DFT results

Q: What does transition-state theory on rev-vdW-DF2//r2SCAN+rVV10 (no better than guessing on published processes) give for the initial uptake of HfCl4 after the inhibitor CF3COOH (100 Pa; a full layer wherever it stays) on W(110) (clean) vs. a-SiO2 (4.1 OH nm⁻²) (precursor gas at 10 Pa) (remark: this method missed its lab check on sticking probabilities; first steps on ideal surfaces, not a film's selectivity; one patch of a glass that a learned potential made; the limits are for a further step that takes 1 s or no time; the slab has a lower form; this approach missed its lab check on selectivity; uptake on W(110) is rough)?
A: The lower estimate of log10 of the relative uptake rate, W(110) vs. SiO2, at T = 150 °C is -3.0, the lower estimate of log10 of the relative uptake rate, W(110) vs. SiO2, at T = 250 °C is -5.5, the lower estimate of log10 of the relative uptake rate, W(110) vs. SiO2, at T = 350 °C is -6.8, the orders of magnitude by which uptake on W(110) is faster than on SiO2 at 150 °C, upper limit is 0.1, the orders of magnitude by which uptake on W(110) is faster than on SiO2 at 250 °C, upper limit is 0.4 and the orders of magnitude by which uptake on W(110) is faster than on SiO2 at 350 °C, upper limit is 1.0.